Ag₂Te₂O₅ in Ima2, no. 46 | r2SCAN+rVV10 | nearest-neighbour bond length d(Te–O): 1.85 Å | nearest-neighbour bond length d(Ag–O): 2.22 Å
Ag3PuBr8 in R-3m | r2SCAN+rVV10 | nearest-neighbour bond length d(Ag–Br): 2.69 Å | nearest-neighbour bond length d(Pu–Br): 2.78 Å
CrGeSe3 in P21/m | r2SCAN+rVV10 | nearest-neighbour bond length d(Ge–Se): 2.47 Å | nearest-neighbour bond length d(Cr–Se): 2.52 Å
Ti₂PoSe₆ in C2/m, no. 12 | r2SCAN+rVV10 | nearest-neighbour bond length d(Ti–Se): 2.52 Å | nearest-neighbour bond length d(Po–Se): 2.82 Å
TlBiHg₂Br₈ in P1̄, no. 2 | r2SCAN+rVV10 | nearest-neighbour bond length d(Hg–Br): 2.52 Å | nearest-neighbour bond length d(Bi–Br): 2.84 Å | nearest-neighbour bond length d(Tl–Br): 3.29 Å
Ag₂MgGeTe₄ in I4̄2m, no. 121 | r2SCAN+rVV10 | nearest-neighbour bond length d(Ge–Te): 2.61 Å | nearest-neighbour bond length d(Ag–Te): 2.75 Å | nearest-neighbour bond length d(Mg–Te): 2.83 Å
InAlSe₃ in Cmc2₁, no. 36 | r2SCAN+rVV10 | nearest-neighbour bond length d(Al–Se): 2.36 Å | nearest-neighbour bond length d(In–Se): 2.67 Å
EuIn₂P₂ in P6₃/mmc, no. 194 | r2SCAN+rVV10 | nearest-neighbour bond length d(In–P): 2.62 Å | nearest-neighbour bond length d(Eu–P): 2.99 Å